| compound | symmetry | system | method | remark | result |
|---|---|---|---|---|---|
| BN | F-43m, #216 | H at an interstitial site paired with B-site Mg, charge 0, atom: N with 1 H at 0.99 Å, 3 B at 1.59 to 1.60 Å and 1 Mg at 1.84 Å, 1.0 Å from the defect | r2SCAN | - | net Bader charge on N in the ground state -2.07 e; shift in the QTAIM atomic charge of N from its value in the defect-free crystal 0.12 e |
| PtAl2 | Fm-3m, #225 | N at an interstitial site, metastable site, N coordinated by 4 Al, Pt host atoms relaxed off their lattice sites, 0.94 Å from nearest ideal Pt site | r2SCAN | - | partial charge on nitrogen from Bader analysis -2.40 e; QTAIM atomic basin volume of N 18.6 Å3 |
| amorphous Si3N4 terminated with 4.3 F and 4.3 NH per nm² | - | surface N atom (bonded to H and 2 Si, and to B of the adsorbate; 0.8 Å below the adsorbate-free surface's top heavy atom) beside intact adsorbed BCl3, coverage = 0.86/nm2 | r2SCAN on r2SCAN+rVV10 geometries | one small patch, and a learned potential made the glass; the surface is metastable, as it has a lower form | N Bader charge (ground state) -2.01 e; Bader atomic charge q(N) in the core-hole final state, hole charge counted -1.64 e |
| bare AlN(10-10) surface | - | surface N atom (bonded to H and 3 Al; level with the adsorbate-free surface's top heavy atom) beside the adsorbed product of the step N2H4 → NHNH2* + H* (N2H4 dissociates at a bond to H), coverage = 1.08/nm2 | r2SCAN on r2SCAN+rVV10 geometries | the product may have lower forms | N Bader charge (ground state) -2.02 e; Bader atomic charge q(N) in the core-hole final state, hole charge counted -1.59 e |
| GaN | - | Be at an interstitial site paired with Ga-site Al, charge +2, atom: N with 1 Be at 1.67 Å, 1 Al at 1.95 Å and 3 Ga at 2.05 to 2.12 Å, 1.7 Å from the defect | r2SCAN | - | net Bader charge on N in the ground state -2.01 e; shift in the QTAIM atomic charge of N from its value in the defect-free crystal -0.40 e |
| hydroxylated (-111) facet of m-HfO2 bearing 2.3 terminal and 2.3 bridging OH groups plus 2.3 adsorbed H2O per nm² | - | N atom (in C8H26N4Zr; bonded to H, 2 C and Zr; donating an H bond to O; one of 2 alike) of reacted Zr(NMe2)4 (turned into C8H26N4Zr (with H2 from the slab, on O)), coverage = 0.76/nm2 | r2SCAN on r2SCAN+rVV10 geometries | other products may be lower | N Bader charge (ground state) -1.26 e; Bader atomic charge q(N) in the core-hole final state, hole charge counted -1.22 e; Bader electron gain ΔN of the adsorbate in response to core ionization (overestimates the transferred charge) 0.13 |
| Si(100)-(2×1) with two F atoms per dimer, one at each end | - | N atom (in C6H18N3Sn; bonded to 2 C and Sn; one of 3 alike) of reacted Sn(NMe2)4 (split into C6H18FN3Sn (with F from the slab, with no bond to the surface) and C2H6N (on Si)), coverage = 0.85/nm2 | r2SCAN on r2SCAN+rVV10 geometries | other products may be lower | N Bader charge (ground state) -1.25 e; Bader atomic charge q(N) in the core-hole final state, hole charge counted -1.17 e; Bader electron gain ΔN of the adsorbate in response to core ionization (overestimates the transferred charge) 0.14; initial-state N 1s CLS range over like atoms (max − min) 0.14 eV |
| an extra N atom in amorphous Ru80P20 | - | in one cell, at the most stable site, with nearby atoms Ru 1.91, Ru 1.91, Ru 1.95, Ru 1.99 Å away | r2SCAN | a learned potential made the glass | N net atomic charge (Bader partitioning) -0.94 e; approximate partial atomic volume of nitrogen 6.1 Å3; largest shift in a host atom's position (one ruthenium atom) 0.54 angstrom |
| orthorhombic Hf0.5Zr0.5O2 capacitor with W(001) electrodes | - | added N atom (bonded to 1 W at 1.90 Å and 2 Zr at 2.11 Å; 1.8 Å into the orthorhombic Hf0.5Zr0.5O2 from the electrode's outer plane that the polarization points away from) at N on O's site (1.8 Å into the orthorhombic Hf0.5Zr0.5O2 from the electrode's outer plane that the polarization points away from) in a stack | r2SCAN | one small model of the interface | N Bader charge (ground state) -1.54 e; number of electrons gained by the core-ionized atom in bands within ~1 eV of EF 0.00 |
| bare GaAs(110) surface | - | N atom (in FN; bonded to F, and to As and Ga of the surface) of reacted NF3 (split into FN (on As and Ga) and 2 × F (on Ga)), coverage = 0.74/nm2 | r2SCAN on r2SCAN+rVV10 geometries | other products may be lower | N Bader charge (ground state) -0.53 e |
| (111)-oriented TiN with one NH on every N site of the next growth layer | - | surface N atom (bonded to H and 3 Ti, and to Al of the adsorbate; donating an H bond to N; 0.2 Å above the adsorbate-free surface's top heavy atom) beside intact adsorbed AlEt3, coverage = 1.08/nm2 | r2SCAN on r2SCAN+rVV10 geometries | an idealized termination | N Bader charge (ground state) -1.72 e; Bader atomic charge q(N) in the core-hole final state, hole charge counted -1.49 e |
| monoclinic HfO2(010) between TiN(001) electrodes with 7.5 more O per nm² | - | added N atom (bonded to 1 N at 1.40 Å and 3 Ti at 2.04 to 2.16 Å; in the electrode's outer plane) at interstitial N (in the electrode's outer plane) in a stack | r2SCAN | one small model of the interface; includes a wider rearrangement of the stack | N Bader charge (ground state) -0.97 e |
| sinoite (Si2N2O) | - | Si-site P paired with Si-site P, charge 0, atom: N with 1 P at 1.53 Å and 1 Si at 1.66 Å, 1.5 Å from the defect | r2SCAN | - | net Bader charge on N in the ground state -2.14 e; shift in the QTAIM atomic charge of N from its value in the defect-free crystal 0.17 e |
| hydroxyl-covered (0001) face of alpha-Al2O3 bearing 15.3 bridged OH groups per square nanometre | - | N atom (in a molecule with no bond to the surface; bonded to 2 C and Si; accepting an H bond from O; one of 3 alike) of intact adsorbed SiH(NMe2)3, coverage = 0.73/nm2 | r2SCAN on r2SCAN+rVV10 geometries | - | N Bader charge (ground state) -1.52 e; Bader atomic charge q(N) in the core-hole final state, hole charge counted -1.32 e; Bader electron gain ΔN of the adsorbate in response to core ionization (overestimates the transferred charge) 0.08; initial-state N 1s CLS range over like atoms (max − min) 0.09 eV |
| ordered Hf0.5Zr0.5O2 | Pc, #7 | O-site N paired with Hf-site La, polar orthorhombic phase, Hf and Zr in alternate (001) planes, charge +2, on the O site with 2 Hf at 2.12 to 2.24 Å and 2 Zr at 2.15 to 2.26 Å, atom: N with 2 O at 1.44 to 1.45 Å, 1 Hf at 2.13 Å, 1 Zr at 2.24 Å and 1 La at 2.77 Å, part of the defect | r2SCAN | - | net Bader charge on N in the ground state -0.24 e |
| hydroxylated wurtzite ZnO(0001) with a bridging OH density of 5.6 × 10¹⁴ cm⁻² | - | N atom (in C8H21N2Sn; bonded to 2 C and Sn, and to Zn of the surface; one of 2 alike) of the adsorbed product of the step O-H* + Sn(tBu)(NMe2)3 → O-Sn(tBu)(NMe2)2* + HNMe2, coverage = 0.92/nm2 | r2SCAN on r2SCAN+rVV10 geometries | the slab has an unscreened polarization field; the product may have lower forms | N Bader charge (ground state) -1.24 e; Bader atomic charge q(N) in the core-hole final state, hole charge counted -1.19 e; Bader electron gain ΔN of the adsorbate in response to core ionization (overestimates the transferred charge) 0.28 |
| (001)-oriented monoclinic ZrO2 after surface hydroxylation (7.5 × 10¹⁴ OH/cm² in bridging sites) | - | N atom (in C6H18N3Zr; bonded to 2 C and Zr; one of 2 alike) of the adsorbed product of the step O-H* + Zr(NMe2)4 → O-Zr(NMe2)3* + HNMe2, coverage = 0.93/nm2 | r2SCAN on r2SCAN+rVV10 geometries | the product may have lower forms | N Bader charge (ground state) -1.29 e; Bader atomic charge q(N) in the core-hole final state, hole charge counted -1.21 e; Bader electron gain ΔN of the adsorbate in response to core ionization (overestimates the transferred charge) 0.17 |